Simulation summary

Q: What does rev-vdW-DF2 give for the band of the O-H stretch of hydrogen-bonded OH bonded to Si (one mode per cell) at the reacting site after the step Hf-O-H* + Ti(OMe)4 → Hf-O-Ti(OMe)3* + MeOH (earlier: HfCl4 binds at O-H and loses Cl as HCl, then H2O replaces the grafted group's Cl with OH, releasing HCl (three times)) on (101) surface of α-cristobalite SiO2 with 4.9 Q³ silanols/nm² (1.6 nm² per periodic cell) (remark: the product may have lower forms)?
A: The average bond length for the stretching mode is 1.009 Å.